Computed values

| formula | symmetry | functional | result |
|---|---|---|---|
| Na2Ra2UO2S4 | P-1 | DFT-r2SCAN | sodium electric field gradient (Vzz) -0.94 ×10²¹ V/m²; η of the EFG at Na 0.98; magnitude of CQ(Na) 2.36 MHz; highest zero-field quadrupole resonance frequency of the Na nuclei 1.36 MHz; radium electric field gradient (Vzz) 19.1 ×10²¹ V/m²; η of the EFG at Ra 0.62 |
| Sr2AgTlBr6 | R3, #146 | r²SCAN+rVV10 | me* (∥ ab) 0.61 m₀; electron effective mass along the c axis 2.0 m₀ |
| Al5CoTi | P4/mmm, #123 | DFT-r2SCAN | second-order elastic constant C11 255 GPa; second-order elastic constant C12 45.7 GPa; second-order elastic constant C13 65.2 GPa; second-order elastic constant C33 253 GPa; second-order elastic constant C44 79.9 GPa; second-order elastic constant C66 74.8 GPa |
| C14H12O2 | P-1, #2 | r²SCAN+rVV10 shifted to the HSE06 gap | index of refraction at 589 nm for light polarized 57° from the c-axis 1.58; index of refraction at 589 nm for light polarized 43° from the c-axis 1.83; principal refractive index at 589 nm (27° from a) 1.98 |
| Mn5MoSc2B2 | P4/mbm, #127 | DFT-r2SCAN | mean atomic volume 13.0 Å³ per atom |
| MoSc3Na3O8 | C2/m, #12 | r²SCAN+U | computed direct band gap 1.57 eV |
| Zn10Cu2Sc | Fmmm, #69 | DFT-r2SCAN | 3d-projected local density of states at the Fermi level per eV per scandium atom 1.31; 3d-projected local density of states at the Fermi level per eV per copper atom 0.11; 3d-projected local density of states at the Fermi level per eV per zinc atom 0.009 |
| Be2Co3Si | P-3m1, #164 | DFT-r2SCAN | electronic density of states at the Fermi level N(EF) 0.24 per eV per atom |
| VTiO4 | Cmmm, #65 | r²SCAN+U | maximum sphere-projected spin moment 0.83 μ_B |
| SnNi2Li | Fm-3m, #225 | DFT-r2SCAN | shear modulus μ 30.3 GPa; E-modulus 84.0 GPa; Poisson coefficient 0.39; calculated density 7.69 g/cm^3; modulus of hydrostatic compression 124 GPa; universal anisotropy index A^U 16 |
| AgBaAs | P-6m2, #187 | r²SCAN+rVV10 | pressure coefficient of the band gap dE_g/dP 52.9 meV/GPa; computed dE_g/d ln V -2.74 eV; computed hydrostatic deformation potential of the lowest direct gap (dE/d ln V) -2.92 eV; modulus of hydrostatic compression 51.8 GPa |
| HgRb2GeO4 | I-4, #82 | DFT-r2SCAN | average Bader volume per Rb atom 24.4 Å3; average Bader volume per Hg atom 21.9 Å3; average Bader volume per Ge atom 8.4 Å3; average Bader volume per O atom 16.3 Å3 |
| Na2Y2SnS6 | C2/m | r²SCAN shifted to the HSE06 gap | refractive index in the long-wavelength limit 2.29; ε∞ 5.25; real part of the complex refractive index at 589 nm 2.46; birefringence Δn at long wavelengths 0.179; birefringence at 589 nm 0.272; direct optical absorption onset E_onset at 1 μm⁻¹ 2.69 eV |
| AuSe2 | P2_1/m, #11 | DFT-r2SCAN | ε2 at 0.5 eV excluding the intraband (Drude) term 0.06; ε2 at 0.75 eV excluding the intraband (Drude) term 3.2; ε2 at 1 eV excluding the intraband (Drude) term 9.8; ε2 at 1.25 eV excluding the intraband (Drude) term 17; ε2 at 1.5 eV excluding the intraband (Drude) term 16; ε2 at 2 eV excluding the intraband (Drude) term 20 |
| In5Au6 | Cmmm, #65 | DFT-r2SCAN | computed electronic band gap Eg with SOC included 0.00 eV |
| TaMo2Si6 | C222 | DFT-r2SCAN | mean imaginary dielectric constant ε₂ due to interband transitions at wavelengths of 800 to 2500 nm 12 |